Computed values

Mg$_{5}$Rh$_{4}$Pt (#123) / OFR2 / density of states within about 0.2 eV of the Fermi energy 0.511 states/eV per atom
(100) BaCu$_{2}$P$_{2}$ surface (#129), d$_{slab}$ = 6.3 Å / vdW-DF-cx / density of states within about 0.2 eV of the Fermi energy 0.557 states/eV per atom
(110) Ti$_{2}$MoAu surface (#225), d$_{slab}$ = 4.5 Å / DFT-HSE06 / density of states within about 0.2 eV of the Fermi energy 0.769 states/eV per atom
(010) ordered Zr$_{0.5}$Ti$_{1.5}$N surface (#38), d$_{slab}$ = 3.5 Å / DFT-r2SCAN / density of states within about 0.2 eV of the Fermi energy 0.778 states/eV per atom
Sn3Sb2As (I4/mmm), (001) surface, 17.9 Å film / r2SCAN+SOC (remark: doubtful) / density of states within about 0.2 eV of the Fermi energy 0.448 states/eV per atom
(100) Hf$_{5}$In$_{2}$ surface (#12), d$_{slab}$ = 6.3 Å / DFT-PBEsol / density of states within about 0.2 eV of the Fermi energy 1.132 states/eV per atom
(0001) Cu$_{3}$In surface (#194), d$_{slab}$ = 8.6 Å / DFT-HSE06 / density of states within about 0.2 eV of the Fermi energy 0.284 states/eV per atom
Nb5Mo4Ru (P4/mmm), (101) surface, 12.5 Å film / DFT-HSE06 / density of states within about 0.2 eV of the Fermi energy 0.597 states/eV per atom
(001) MgScPt surface (#62), d$_{slab}$ = 12.4 Å / DFT (LDA) / density of states within about 0.2 eV of the Fermi energy 0.696 states/eV per atom
Pt2Cu3Al2 (R3m) / DFT-PBEsol / density of states within about 0.2 eV of the Fermi energy 0.437 states/eV per atom
Sm2Mo2C3 (C2/m), (110) surface, 9.8 Å film / DFT-PBEsol / density of states within about 0.2 eV of the Fermi energy 3.044 states/eV per atom / spin polarisation near the Fermi level 80.82 % / highest spin moment of any atom 5.526 μ_B
(11$\bar{2}$0) Ti$_{3}$NiS$_{6}$ surface (#148), d$_{slab}$ = 11.5 Å / r2SCAN+rVV10 / density of states within about 0.2 eV of the Fermi energy 0.376 states/eV per atom
Nb$_{2}$Co, slab cut parallel to the (101) plane, roughly 10 Å in thickness, outermost Co sites occupied by Ni / DFT-r2SCAN / density of states within about 0.2 eV of the Fermi energy 1.120 states/eV per atom
(100) HfRuPtSi$_{2}$ surface (#119), d$_{slab}$ = 7.9 Å / WC / density of states within about 0.2 eV of the Fermi energy 0.621 states/eV per atom
(100) VPd$_{2}$NiGe$_{2}$ surface (#11), d$_{slab}$ = 12.4 Å / r2SCAN+rVV10 / density of states within about 0.2 eV of the Fermi energy 0.650 states/eV per atom
MnAuCuAl (F-43m), (110) surface, 6.5 Å film / DFT (LDA) / density of states within about 0.2 eV of the Fermi energy 0.454 states/eV per atom / highest spin moment of any atom 3.908 μ_B
BaMgAuAg (#160) / r2SCAN-L / density of states within about 0.2 eV of the Fermi energy 0.521 states/eV per atom / mean magnitude of the group velocity on the Fermi surface 5.953 10⁵ m/s
(010) La$_{2}$PdGe$_{2}$ surface (#12), d$_{slab}$ = 6.6 Å / DFT-HSE06 / density of states within about 0.2 eV of the Fermi energy 0.486 states/eV per atom
D019 Fe$_{3}$Ga (#194) / DFT-HSE06 / density of states within about 0.2 eV of the Fermi energy 0.369 states/eV per atom / spin polarisation near the Fermi level -42.39 % / highest spin moment of any atom 2.873 μ_B [experiment: Fe3Ga (Fm-3m): ordered moment = 2.18 μB (for Fe, 298 K, site D)]
(100) Zr$_{2}$TiN surface (#71), d$_{slab}$ = 4.9 Å / DFT (LDA) / density of states within about 0.2 eV of the Fermi energy 0.958 states/eV per atom
Co$_{2}$PtNi$_{2}$, slab cut parallel to the (10$\bar{1}$1) plane, thickness t ≈ 9 Å (ordered-cell indices), Pd substitution at the outermost Co sites / DFT-PBEsol / density of states within about 0.2 eV of the Fermi energy 1.315 states/eV per atom / spin polarisation near the Fermi level -61.72 % / highest spin moment of any atom 1.885 μ_B
HfTa$_{2}$Al$_{2}$ (#127) / BLYP / density of states within about 0.2 eV of the Fermi energy 0.565 states/eV per atom
(10$\bar{1}$0) Ba$_{2}$Ag$_{3}$In$_{6}$ surface (#189), d$_{slab}$ = 22.3 Å / WC (remark: doubtful) / density of states within about 0.2 eV of the Fermi energy 0.424 states/eV per atom
(110) FePdNi$_{4}$ surface (#12), d$_{slab}$ = 6.4 Å / DFT-PBEsol / density of states within about 0.2 eV of the Fermi energy 1.258 states/eV per atom / spin polarisation near the Fermi level -74.00 % / highest spin moment of any atom 2.933 μ_B
(110) Mg$_{4}$La$_{2}$PtAg surface (#38), d$_{slab}$ = 9.7 Å / DFT-PBEsol / density of states within about 0.2 eV of the Fermi energy 0.773 states/eV per atom
Sc5PtIn4 (P4/mmm), (101) surface, 9.6 Å film / DFT-r2SCAN / density of states within about 0.2 eV of the Fermi energy 0.794 states/eV per atom
AgZn$_{4}$ (#12) / vdW-DF-cx / density of states within about 0.2 eV of the Fermi energy 0.282 states/eV per atom
(10$\bar{1}$0) Hf$_{2}$CrB$_{6}$ surface (#191), d$_{slab}$ = 18.4 Å / DFT-HSE06 / density of states within about 0.2 eV of the Fermi energy 0.180 states/eV per atom / spin polarisation near the Fermi level -7.49 % / highest spin moment of any atom 2.705 μ_B
(001) ScHfAg surface (#62), d$_{slab}$ = 6.0 Å / r2SCAN+SOC / density of states within about 0.2 eV of the Fermi energy 1.905 states/eV per atom
(100) Ta$_{2}$WB$_{2}$ surface (#127), d$_{slab}$ = 18.2 Å / vdW-DF3-opt1 / density of states within about 0.2 eV of the Fermi energy 0.387 states/eV per atom
(100) LaRhPF surface (#129), d$_{slab}$ = 7.8 Å / DFT-PBEsol / density of states within about 0.2 eV of the Fermi energy 0.344 states/eV per atom
(110) Hf$_{3}$Mn$_{2}$Pd surface (#123), d$_{slab}$ = 9.0 Å / DFT-HSE06 / density of states within about 0.2 eV of the Fermi energy 0.446 states/eV per atom / spin polarisation near the Fermi level 5.50 % / highest spin moment of any atom 3.886 μ_B